{"formula": "Cd7BeS6Se2", "sg": "P3m1", "case": "biaxially strained by +1% in the (11-20) plane", "xc": "hybrid DFT (HSE06)", "ε_zz (z normal to the (11-20) plane) [%]": -1.100}
{"formula": "87R-SiC", "sg": "R3m", "case": "-2.4% biaxial strain in the (11-20) plane", "xc": "hybrid DFT (HSE06)", "ε_zz (z normal to the (11-20) plane) [%]": 0.949}
{"formula": "MgHg3S4", "sg": "R3m", "case": "biaxially strained by +1.5% in the (11-20) plane", "xc": "DFT (r2SCAN)", "ε_zz (z normal to the (11-20) plane) [%]": -1.537}
{"formula": "TaNbN2", "sg": "P-3m1", "case": "biaxially strained by +0.75% in the (11-20) plane", "xc": "DFT (r2SCAN)", "ε_zz (z normal to the (11-20) plane) [%]": -0.623}
{"formula": "TiPtS2Se2", "sg": "P-3m1", "case": "biaxially strained by -1.5% in the (11-20) plane", "xc": "r2SCAN+rVV10", "ε_zz (z normal to the (11-20) plane) [%]": 0.636}
{"formula": "A-type dicerium trioxide", "case": "biaxially strained by -1.5% in the (11-20) plane", "xc": "DFT (PBEsol)", "ε_zz (z normal to the (11-20) plane) [%]": 1.481}
{"formula": "TiS", "sg": "P-6m2", "case": "+1.6% biaxial strain in the (11-20) plane", "xc": "DFT (r2SCAN)", "ε_zz (z normal to the (11-20) plane) [%]": -1.037}
{"formula": "MgCd2Zn3S6", "sg": "P3m1", "case": "+1% biaxial strain in the (11-20) plane", "xc": "hybrid DFT (HSE06)", "ε_zz (z normal to the (11-20) plane) [%]": -0.811}
{"formula": "4H-zinc monosulfide", "case": "biaxially strained by +0.5% in the (11-20) plane", "xc": "hybrid DFT (HSE06)", "remark": "doubtful: the reference from which the result counts may be unsound", "ε_zz (z normal to the (11-20) plane) [%]": -0.075}
{"formula": "WNi3", "sg": "P63/mmc", "case": "biaxially strained by +1.2% in the (11-20) plane", "xc": "DFT (r2SCAN)", "ε_zz (z normal to the (11-20) plane) [%]": -0.961}
{"formula": "β-Ge3N4", "sg": "P63/m", "case": "+1% biaxial strain in the (11-20) plane", "xc": "hybrid DFT (HSE06)", "ε_zz (z normal to the (11-20) plane) [%]": -0.793}
{"formula": "Ga3Al2P4Sb", "sg": "R3m", "case": "biaxially strained by -1.5% in the (11-20) plane", "xc": "DFT (r2SCAN)", "ε_zz (z normal to the (11-20) plane) [%]": 0.901}
{"formula": "PdAu", "sg": "R-3m", "case": "biaxially strained by +1.5% in the (11-20) plane", "xc": "DFT (r2SCAN)", "ε_zz (z normal to the (11-20) plane) [%]": -1.528}
{"formula": "Zr27O49", "sg": "P3m1", "case": "biaxially strained by +1.6% in the (11-20) plane", "xc": "DFT (r2SCAN)", "ε_zz (z normal to the (11-20) plane) [%]": -1.510}
{"formula": "Pb5MgSe3Te3", "sg": "P3m1", "case": "-1.5% biaxial strain in the (11-20) plane", "xc": "hybrid DFT (HSE06)", "ε_zz (z normal to the (11-20) plane) [%]": 1.432}
{"formula": "Ba3SSe2", "sg": "P-3m1", "case": "biaxially strained by +2% in the (11-20) plane", "xc": "hybrid DFT (HSE06)", "ε_zz (z normal to the (11-20) plane) [%]": -1.387}
{"formula": "BaCoZnAl", "sg": "R3m", "case": "biaxially strained by +1.5% in the (11-20) plane", "xc": "DFT (r2SCAN)", "ε_zz (z normal to the (11-20) plane) [%]": -0.793}
{"formula": "MgCd3Zn2S6", "sg": "P3m1", "case": "biaxially strained by -1% in the (11-20) plane", "xc": "hybrid DFT (HSE06)", "ε_zz (z normal to the (11-20) plane) [%]": 1.043}
{"formula": "CdHgSTe", "sg": "P3m1", "case": "biaxially strained by +0.5% in the (11-20) plane", "xc": "DFT (r2SCAN)", "ε_zz (z normal to the (11-20) plane) [%]": -0.558}
{"formula": "LaHfSbO6", "sg": "P312", "case": "biaxially strained by -1% in the (11-20) plane", "xc": "DFT (r2SCAN)", "ε_zz (z normal to the (11-20) plane) [%]": 0.907}
{"formula": "CdGaSbS", "sg": "R3m", "case": "biaxially strained by +1.5% in the (11-20) plane", "xc": "DFT (r2SCAN)", "ε_zz (z normal to the (11-20) plane) [%]": -0.972}
{"formula": "SnGe2SeTe2", "sg": "P-3m1", "case": "biaxially strained by +3% in the (11-20) plane", "xc": "DFT (r2SCAN)", "ε_zz (z normal to the (11-20) plane) [%]": -1.670}
{"formula": "2H-BaNiO3", "sg": "P63/mmc", "case": "+2% biaxial strain in the (11-20) plane", "xc": "hybrid DFT (HSE06)", "ε_zz (z normal to the (11-20) plane) [%]": -1.087}
{"formula": "SnCd3STe3", "sg": "P3m1", "case": "biaxially strained by +0.8% in the (11-20) plane", "xc": "hybrid DFT (HSE06)", "ε_zz (z normal to the (11-20) plane) [%]": -0.798}
{"formula": "D019 trititanium aluminide", "case": "biaxially strained by +1% in the (11-20) plane", "xc": "DFT (r2SCAN)", "ε_zz (z normal to the (11-20) plane) [%]": -0.758}
{"formula": "W4MoN5", "sg": "P-6m2", "case": "biaxially strained by -0.5% in the (11-20) plane", "xc": "DFT (r2SCAN)", "ε_zz (z normal to the (11-20) plane) [%]": 0.348}
{"formula": "rhombohedral divanadium trioxide", "case": "biaxially strained by -1% in the (11-20) plane", "xc": "DFT (r2SCAN)", "ε_zz (z normal to the (11-20) plane) [%]": 1.490}
{"formula": "Mo2AlN", "sg": "P63/mmc", "case": "biaxially strained by +2% in the (11-20) plane", "xc": "DFT (r2SCAN)", "ε_zz (z normal to the (11-20) plane) [%]": -1.763}
{"formula": "Fe2Ni", "sg": "P-3m1", "case": "biaxially strained by -1% in the (11-20) plane", "xc": "DFT (PBEsol)", "ε_zz (z normal to the (11-20) plane) [%]": 0.605}
{"formula": "CeZnIn", "sg": "P63/mmc", "case": "biaxially strained by +2.25% in the (11-20) plane", "xc": "DFT (PBEsol)", "ε_zz (z normal to the (11-20) plane) [%]": -1.327}
{"formula": "MoSiGe", "sg": "P3212", "case": "biaxially strained by +0.75% in the (11-20) plane", "xc": "DFT (r2SCAN)", "ε_zz (z normal to the (11-20) plane) [%]": -0.385}
{"formula": "InAl3Sb3As", "sg": "P3m1", "case": "biaxially strained by +1% in the (11-20) plane", "xc": "DFT (r2SCAN)", "ε_zz (z normal to the (11-20) plane) [%]": -0.614}